First-principles data

HSE06-D3(BJ)//r²SCAN+rVV10 predicts that the etch step (*NH)(*O)SiF2 + HF(g) + H2O(g) → (*NH)SiF3 + *OH + H2O(g) (HF breaking the Si-O back bond, with H2O as the proton's relay; once the site has reacted with 1 HF) on a-Si2N2O (1.7 NH2 nm⁻², 3.4 OH nm⁻², 3.4 NH nm⁻²) (at the Si that starts bonded to F at 1.58, F at 1.60, O at 1.62 and N at 1.68 Å, whose 1.62 Å bond breaks, 1.18 nm² cell) (remark: not checked against measurements; one patch of a glass that a learned potential made; one site of one small amorphous model; the surface is metastable, as it has a lower form) has a co-adsorption energy of both molecules before reaction (negative if bound) of -1.57 eV and a reaction energy (from the separated reactants to the separated products, at the best site found) of -0.67 eV. r²SCAN ΔSCF on r²SCAN+rVV10 geometries predicts that a C atom (in a molecule with no bond to the surface; bonded to H, 2 C and Hf; one of 8 alike) of intact adsorbed Hf(MeCp)2Me(OMe) on α-cristobalite SiO2(101) slab terminated by 2.4 Me3SiO and 2.4 OH groups per nm² of surface (coverage 0.61 per nm²) (remark: its lab check passed, but had no case like this; one of several forms of this termination) has a core-level C 1s binding energy (from the vacuum level of the adsorbate-free surface, calibrated to one measured line) of 289.00 eV. RPBE predicts that Ru-for-Ni substitution at the (011) twin boundary of MnP-structure NiSi (1.51 solute atoms per nm²) (remark: not checked against measurements) has a segregation energy from the same sort of site in bulk NiSi (negative if bound) (most stable site) of -0.06 eV. LAK on r²SCAN geometries predicts that InSb (F-43m) with Mg replacing 6.25% of the In atoms (9.0×10²⁰ cm⁻³) (periodic array of neutral dopants, at the undoped r2SCAN+rVV10 lattice, no spin-orbit coupling) (remark: not checked against measurements) has a Fermi level below the valence band edge (undoped host with as many holes in rigid bands) of 0.305 eV and a density of states at the Fermi level (undoped host with as many holes in rigid bands) of 4.9e+21 per eV per cm³. rev-vdW-DF2 gives the band of the antisymmetric Ge-H stretch of GeH3 bonded to Ge (2 modes per cell) at the reacting site after the step Ge2H6(g) → Ge2H5* + H* (at the two atoms of one dimer (bare Si and bare Ge)) on otherwise H-covered Si(001)-2×1 (2.4 nm² cell) (remark: the product may have lower forms) a mean length of the stretching bonds of 1.540 Å. PBEsol ΔSCF on r²SCAN+rVV10 geometries gives a surface Zr atom (bonded to 6 O, and to Cl of the adsorbate; 1.1 Å below the adsorbate-free surface's top heavy atom) beside reacted SiMe3Cl (split into C3H9Si (on O) and Cl (on Zr)) on bare monoclinic ZrO2(001) (coverage 0.93 per nm²) (remark: its lab check passed, but had no case like this; the surface is metastable, as it has a lower form; its calibration, in a metal, may not carry over; other products may be lower; less sure for a transition metal in a compound) a core-level Zr 3d5/2 binding energy (from the vacuum level of the adsorbate-free surface, calibrated to one measured line) of 186.78 eV. rev-vdW-DF2 gives an ordered monolayer of the thiol C4H10S (R-SH → RS* + ½ H2, R = butyl) on bare tetragonal W2N(001), of the β-Mo2N type (5.46 molecules per nm², 1 per cell) a number of gauche bonds in the tails of 0 per cell, a mean number of bonds to the surface of 2 per molecule and a mean bond length from the molecule's S to the surface's W of 2.54 Å. DFT (r2SCAN) predicts that an O atom (neighbours Ga at 1.85 Å (which has 4 O), Zn at 1.94 Å (4 O), Zn at 1.98 Å (4 O), Zn at 2.27 Å (3 O); 4.71 Å from the defect) at an O vacancy holding one H (charge 0; as H on metal; the missing O was bonded to 1 Ga and 3 Zn; nearest metals Zn at 1.9 Å, Zn at 2.1 Å, Ga at 2.1 Å, Zn at 3.0 Å and Ga at 3.3 Å) in a-GaZnO (Ga:Zn = 1:1) (remark: a learned potential made the glass; the structure isn't a minimum in HSE06; it may ionize in a larger cell; this form is never the stable one in HSE06) has a net s spin on the atom (in its PAW sphere) of 0.012 electrons and a net p spin on the atom (in its PAW sphere) of 0.032 electrons. HSE06 ΔSCF on r²SCAN geometries predicts that a Zn atom (neighbours O at 2.02, 2.05, 2.06 and 2.06 Å; H at 1.74 Å; nearest metal In at 2.99 Å; 1.74 Å from the defect) at interstitial H (charge -1; as H on metal; nearest metals Zn at 1.7 Å, In at 1.8 Å, In at 2.8 Å, In at 2.8 Å and Ga at 3.4 Å) in amorphous phase of In-Ga-Zn-O with 3:1:2 cation stoichiometry (remark: not checked against measurements; a learned potential made the glass; usually not the lowest form at this charge; without the cell's charged background, about 0.2 eV higher per unit of positive charge) has a core-level Zn 2p binding-energy shift (relative to its element's mean in the defect-free film) of 0.03 eV. DFT (PBEsol) gives Hf0.5Zr0.5O2:Al,H (antipolar Pbca, Al = 6.25% of cations, H = 3.12% of anions) (stress-free, one quasi-random Hf15Zr15Al2O62H2 cell) (remark: not checked against measurements) a shortest edge of the pseudocubic cell of 4.989 Å, a middle edge of the pseudocubic cell of 5.023 Å and a longest edge of the pseudocubic cell of 5.200 Å. HSE06 on r²SCAN geometries gives a Zn atom (bonded to 4 O; 3.80 Å from the defect) at an O vacancy (charge +2; the missing O was bonded to 1 Ga and 2 Zn; nearest metals Zn at 2.0 Å, Ga at 2.0 Å, Zn at 2.2 Å, Ga at 3.2 Å and Zn at 3.2 Å) in a-GaZnO (Ga:Zn = 1:2) (remark: such values missed their lab check; a learned potential made the glass; includes a lasting rearrangement of the glass) a quadrupole coupling C_Q of ⁶⁷Zn of 32.1 MHz. HSE06//r²SCAN+rVV10 gives GaAs(110) (initially clean) + 4.4 HCl(ads) per nm² (1.35 nm² cell) (remark: r2SCAN+rVV10 missed its lab check on level shifts) a shift of the vacuum level from the unmodified surface (against the potential deep in the slab) of 1.11 eV. HSE06 (relaxed in HSE06) gives V_O defect in amorphous In-Ga-Zn oxide, In/Ga/Zn = 10/1/1 (remark: a learned potential made the glass; not checked against measurements) a standard deviation over samples of the long-range migration barrier from the deepest site (charge +2) of 0.23 eV. DFT (r2SCAN) gives vacancy-assisted K migration in AlOs in Pm-3m (on Al's site, paired with a vacancy of Al, rich limits set by the pure elements or spontaneous vacancies, ignoring other compounds) (remark: this method missed its lab check; diffusion in real samples may be far faster) an activation energy of diffusion with equilibrium vacancies (Os-rich) of 4.35 eV and an activation energy of diffusion with equilibrium vacancies (Al-rich) of 5.23 eV. DFT (PBEsol) predicts that the band of the Hf-O stretch of OH bonded to two Hf (mixed with the bend of OH bonded to two Hf; one mode per cell) at the reacting site after the step O-H* + O-Hf(OH)3* → (O)2Hf(OH)2* + H2O (earlier: HfCl4 binds at O-H and loses Cl as HCl, then H2O replaces the grafted group's Cl with OH, releasing HCl (three times)) on hydroxylated m-HfO2(-111) with 2.3 terminal and 2.3 bridging OH groups per nm² (1.3 nm² cell) (remark: such values missed their lab check in r2SCAN+rVV10; the product may have lower forms) has a harmonic wavenumber of 578 cm-1. optB88-vdW//rev-vdW-DF2 predicts that the reaction NH3* + O* → NH2* + OH* on Sc/Si-terminated ScSi(010) (axes c < a < b) (remark: the same calculation in rev-vdW-DF2 missed its lab check; a lower minimum lies just before the saddle) has an activation barrier from the separately adsorbed reactants of 0.39 eV.